Calculated properties

compound & space group & theory & ΔE relative to the P21/m configuration [meV/atom] \\
\hline
ordered MoS0.5Se1.5 & Pmm2 & PET-OMAD-S+D3(BJ) (machine-learned potential) & -0.273 \\